Simulation summary

Formula	System	Functional	Remark	Result
2H-MoTe2 (P63/mmc) with V on 12.5% of the Mo sites (1.6×10²¹ cm⁻³)	bulk layered crystal, periodic array of neutral dopants, at the undoped r2SCAN+rVV10 lattice, no spin-orbit coupling	r2SCAN on r2SCAN+rVV10 geometries	the same calculation in HSE06 missed its lab check; the sampled k-points may miss some valleys	optical effective mass m*_opt of the dopant-free host with as many holes and a uniform neutralizing background 1.44 m_e; ħω_p (unscreened, undoped host with jellium background, equal hole density) 1.25 eV
GaP (space group F-43m) doped with 3.9×10²⁰ cm⁻³ Se occupying 1.56% of the P sublattice	without spin-orbit coupling, periodic arrangement of neutral dopant atoms, undoped bulk r2SCAN cell dimensions	LAK on r2SCAN geometries	the same calculation in HSE06 missed its lab check; the sampled k-points may miss some valleys	conductivity effective mass of the undoped host with an equal electron concentration in jellium 0.401 m_e; unscreened free-carrier plasma energy of the undoped crystal with as many electrons and a uniform neutralising background 1.15 eV
GaP (F-43m) with Sn on 3.12% of the Ga sites (7.7×10²⁰ cm⁻³)	periodic array of neutral dopants, at the undoped r2SCAN lattice, no spin-orbit coupling	TASK on r2SCAN geometries	the same calculation in HSE06 missed its lab check; the sampled k-points may miss some valleys	conductivity effective mass of the undoped host with an equal electron concentration in jellium 0.402 m_e; unscreened free-carrier plasma energy of the undoped crystal with as many electrons and a uniform neutralising background 1.63 eV
Si-doped InAlP2 (P-4m2, 6.25% of In sites substituted, 6.8×10²⁰ cm⁻³)	atomically ordered alloy, neutral dopants on a regular lattice, r2SCAN cell of the dopant-free crystal, SOC off	HSE06 on r2SCAN geometries	this method missed its lab check; the sampled k-points may miss some valleys	conductivity effective mass of the undoped host with an equal electron concentration in jellium 0.415 m_e; unscreened free-carrier plasma energy of the undoped crystal with as many electrons and a uniform neutralising background 1.50 eV
heavily selenium-doped BAs (F-43m, 1.1×10²¹ dopant atoms/cm³ on 3.12% of the arsenic sites)	without spin-orbit coupling, periodic arrangement of neutral dopant atoms, undoped bulk r2SCAN cell dimensions	TASK on r2SCAN geometries	the same calculation in HSE06 missed its lab check	optical effective mass for the same electron doping modeled by a rigid Fermi-level shift in the undoped host 0.347 m_e; unscreened plasma energy E_p for an equal density of conduction electrons in the frozen band structure of the undoped crystal 2.13 eV
heavily germanium-doped BP (F-43m, 2.7×10²¹ dopant atoms/cm³ on 6.25% of the phosphorus sites)	without spin-orbit coupling, periodic arrangement of neutral dopant atoms, undoped bulk r2SCAN cell dimensions	HSE06 on r2SCAN geometries	this method missed its lab check	plasma effective mass of holes (undoped host, rigid bands, same carrier density) 0.442 m_e; unscreened Drude plasma frequency of the pure host with equivalent rigid-band hole doping 2.89 eV
SiGe (space group F-43m) doped with 7.3×10²⁰ cm⁻³ Zn occupying 3.12% of the Ge sublattice	atomically ordered alloy, neutral dopants on a regular lattice, r2SCAN cell of the dopant-free crystal, SOC off	HSE06 on r2SCAN geometries	this method missed its lab check	plasma effective mass of holes (undoped host, rigid bands, same carrier density) 0.349 m_e; unscreened Drude plasma frequency of the pure host with equivalent rigid-band hole doping 2.41 eV
AlP (space group F-43m) doped with 3.8×10²⁰ cm⁻³ Sn occupying 1.56% of the Al sublattice	without spin-orbit coupling, periodic arrangement of neutral dopant atoms, undoped bulk r2SCAN cell dimensions	HSE06 on r2SCAN geometries	this method missed its lab check	optical effective mass for the same electron doping modeled by a rigid Fermi-level shift in the undoped host 0.375 m_e; unscreened plasma energy E_p for an equal density of conduction electrons in the frozen band structure of the undoped crystal 1.18 eV